First-principles data

| crystal | symmetry | system | functional | conduction-band effective mass [m_0] |
|---|---|---|---|---|
| caesium hexafluorosilicate (Cs2SiF6) | Fm-3m, no. 225 | on the lattice of Tl2SiF6 | r2SCAN | 0.50 |
| nickel(II) tungstate (NiWO4) | P2/c, no. 13 | +0.75% uniaxial strain along [001] | PBEsol | 0.85 |
| GaAl3N4 | P-43m | +1.6% biaxial strain in the (001) plane | PBE+D3 | 0.46 |
| Sc3InAlN5 | Cm | +2.4% biaxial strain in the (100) plane | r2SCAN | 0.50 |